First-principles data

When AlGaCa (P-6m2) is calculated with r2SCAN, the magnetization M is 0.0 μB per atom.